{"compound": "MoP", "space_group": "P-6m2, #187", "system": "F substitutional on P, 5.56% F-doped", "method": "DFT-HSE06", "electronic DOS in a window of about ±0.4 eV centered on the Fermi energy [states/eV per atom]": 0.327}
{"compound": "Sc3Cu4Sn2", "space_group": "P31m", "method": "DFT-HSE06", "electronic DOS in a window of about ±0.4 eV centered on the Fermi energy [states/eV per atom]": 0.442}
{"compound": "Cu4LaSb3O4S2Se2", "space_group": "I4mm, #107", "method": "DFT (LDA)", "computed band-gap energy [eV]": 0.2}
{"compound": "Sc5CoAg4", "space_group": "P4/mmm, #123", "system": "(1 1 0) surface plane, 4.6 Å thick", "method": "DFT (LDA)", "remark": "doubtful", "magnetic moment [μB/atom]": 0.0}